DFT results

Crystal; Space group; System; Method; Remark; Result
wurtzite-type Al0.67Sc0.33N(0001) capacitor with Nb-terminated NbN(111) electrodes at zero bias; -; 8 cation monolayers, alloy ordered with zigzag chains of the minor cation, misfit taken up by straining the rocksalt NbN, atomically abrupt interfaces, no domain walls, numbering starts at the interface with negative polarization charge; r²SCAN+rVV10; "not checked against measurements; the electrode is strained by up to 5.0%"; "out-of-plane polar offset Δz(cation–anion) at cation plane 7 0.48 angstrom; out-of-plane polar offset Δz(cation–anion) at cation plane 8 0.45 angstrom"
amorphous In-Ga-Zn oxide (In:Ga:Zn = 4:1:1); -; "In atom (with a share of the trapped electrons; neighbours O at 2.25, 2.25, 2.30 and 2.39 Å; nearest metal In at 3.01 Å; 3.86 Å from the defect) at interstitial H (charge -1; as a hydroxyl; nearest metals Ga at 2.5 Å, Zn at 2.7 Å, In at 2.7 Å, Zn at 3.1 Å and In at 3.2 Å)"; LAK ΔSCF on r²SCAN geometries; "not checked against measurements; a learned potential made the glass; it may ionize in a larger cell; metals trap two of the electrons, and in HSE06 such forms are almost never as stable as charge +1; without the cell's charged background, about 0.2 eV higher per unit of positive charge"; core-electron binding energy shift ΔCEBE of In 3d from the In mean in the defect-free film -0.34 eV
cubic boron monoarsenide; #216; Cl at an interstitial site (Cl_i), at the energy minimum of the migration path; DFT-HSE06; not checked against measurements; "lowest diagonal component of the elastic dipole tensor in its principal axes, for charge state +1 and a Fermi level at the valence band edge (positive if it swells the crystal) 8.5 eV; elastic dipole tensor, middle principal component, q = +1, E_F at VBM, positive if the defect expands the lattice 11.6 eV; largest elastic dipole eigenvalue at charge +1, Fermi energy at the valence-band maximum (positive if the lattice expands) 44.1 eV"
SiMe3F adsorbed on hydroxylated monoclinic ZrO2(-111), with 4.5 bridging OH per nm²; -; coverage 0.75 per nm², reacted: split into SiC3H9 (on O) and F (on Zr), 1 Si-F bond opened; HSE06-D3//r²SCAN+rVV10; "not checked against measurements; other products may be lower"; energy change on reactive adsorption of the gas-phase molecule (negative if exothermic) -1.46 eV